First-principles data

[PBE] Cu2H2OS in Pm: maximum first-shell Cu–neighbour separation r_max = 2.605 angstrom
[GW (G0W0@PBEsol)] rock salt potassium bromide: calculated band gap = 7.04 eV [expt.: band gap = 7.4 eV (rock salt, mostly low-temperature values)]
[r2SCAN] AuAlSSe in Cc, using the AgAlSSe cell parameters: mean nearest-neighbor separation = 2.314 angstrom, average Au-site bond length (4 nearest neighbors) = 2.777 angstrom
[SCAN] MoVS2Se2 in P-6m2, -1.2% (0001) biaxial strain: magnetization M = 0.17 μB per atom
[MACE-MPA-0 (machine-learned potential)] W3TeO12 in Pmmm: cell volume per atom = 14.3 Å3/atom
[PBE] Sn2ZrHfO6 in P4/mmm: softest optical mode frequency at q = 0 (negative if unstable) = -172.2 1/cm
[vdW-DF2] ZrTiVN in P-6m2: density of states within about 0.2 eV of the Fermi energy = 1.210 states/eV per atom
[r2SCAN] Sn2GeSi in R3m: lattice parameter a = 4.269 angstrom, unit-cell parameter c = 21.35 angstrom, mass density = 4.997 g/cm3, mean nearest-neighbor separation = 2.590 angstrom
[PBEsol] Mo2CuNiAl8 in P4/mmm, -3.6% biaxial strain in the (100) plane: density of states within about 0.4 eV of the Fermi energy = 0.214 states/eV per atom, E_strained − E_unstrained = 30.62 meV atom⁻¹, mean in-plane normal stress in the tension-positive convention = -8.024 GPa
[PBEsol] ordered PbS0.2Te0.8 in I4/mmm: cell volume per atom = 32.0 Å3/atom
[PBEsol] RuPd2Ir3Si3 in Amm2: density of states within about 0.2 eV of the Fermi energy = 0.736 states/eV per atom
[PBEsol] L12 AuAg3 in Pm-3m: compression modulus = 133 GPa
[PBE] InGaAlN3 in Cm, +1% [100] uniaxial strain: maximum first-shell Ga–neighbour separation r_max = 2.027 angstrom, mean lateral strain ε_lat = -0.252 %
[PBE0] tetragonal PbTiO3 in P4mm: calculated band gap = 3.61 eV
[GFN1-xTB (tight binding)] ordered Ga0.6Al0.4P in R3m: cell volume per atom = 22.0 Å3/atom
[LDA] WRe2SnTe8 in Pm, pressure: 2 GPa: density of states within about 0.4 eV of the Fermi energy = 0.580 states/eV per atom
[HSE06@PBE] Ga3AlN4 in P-43m, +2% biaxial strain in the (110) plane: calculated band gap = 3.45 eV [expt.: Al0.25Ga0.75N (alloy, amorphous): optical gap = 4.1 eV (film, from transmission cutoff near 300 nm, UV-visible transmission)]
[LDA] Al2B3N2P3 in Cm, +3% uniaxial strain along [010] (remark: doubtful): E_strained − E_unstrained = 9.484 meV atom⁻¹
[MEAM (force field)] iron palladium (FePd) in R-3m, -1% (0001) biaxial strain: cell volume per atom = 13.6 Å3/atom
[PBE+U] RbNa2MnO3 in Pnma: largest atomic spin magnetic moment = 3.900 Bohr magnetons
[CHGNet 0.3.0 (machine-learned potential)] BFN (Ba2FeNbO6) in P4/mmm (remark: without LO-TO splitting): maximum zone-center phonon frequency (no LO-TO splitting) = 644 1/cm
[PBE] TiSn3O6 in P4/mmm: calculated smallest direct gap = 1.296 eV
[HSE06@PBE] InGaAl4N6 in Cm, -2% (010) biaxial strain: calculated band gap = 3.64 eV
[LDA] ordered Hf0.5Ti0.5Se2, sheet, +4% uniaxial strain along the shortest lattice vector: E_strained − E_unstrained = 12.25 meV atom⁻¹, uniaxial stress as force per unit width (positive for tension) = 2.545 N/m